First-principles data

Formula, Symmetry, Case, Method, Result
Pd2SiGe, Pmc21, "(010) surface, 6.2 Å film", DFT (r2SCAN), electron work function 4.32 eV
Sn₂TaS₅Se, No. 8, -, DFT-LDA, calculated energy gap 0.00 eV
alpha-MgCl₂, No. 166, "Se atom occupying a Cl lattice site, +2% equibiaxial strain parallel to (0001), Se doping level 3.12%", PBEsol+D3(BJ), total magnetization of the cell 1 Bohr magnetons; maximum atom-resolved spin moment 0.686 Bohr magnetons
Ni₂Ge, No. 62, "(010) face, d_slab = 5.7 Å", DFT (PBEsol), electron work function 4.86 eV
rutile-type VF₂, -, "(001) face, d_slab = 6.6 Å", DFT (PBE), γ_surf 0.92 J/m2
CdMgTe₂, No. 156, "(11-20) face, d_slab = 7.0 Å", DFT-LDA, electron affinity χ 3.58 eV
AlSc₂, No. 194, -, DFT (r2SCAN), V/N 21.3 Å³ per atom
ZrHf₃O₈, No. 25, "In atom occupying a Hf lattice site (site 2 of 2), 1 in every 6 substituted", r2SCAN+rVV10, calculated max. energy gap near EF 4.627 eV; calculated occupied-unoccupied gap 0.000 eV